{"compound": "orthorhombic ZnSb", "space_group": "Pbca", "system": "free holes", "method": "r²SCAN+SOC", "remark": "The undoped crystal's own electrons and holes change the coefficient by 10 μV/K or more up to 10¹⁹ per cm³ at 600 K and up to 10¹⁹ at 900 K, and the second set's often at heavier doping and lower temperature too. Those values, of which some even have their sign reversed, hang on the gap, and on giving electrons and holes the same relaxation time. r2SCAN usually makes a gap too narrow. HSE06 gives these bands a gap of 0.57 eV", "Seebeck coefficient at 900 K (doping 1e+18 per cm³) [μV/K]": -54, "Seebeck coefficient at 900 K (doping 1e+19 per cm³) [μV/K]": 115, "Seebeck coefficient at 900 K (doping 1e+20 per cm³) [μV/K]": 147}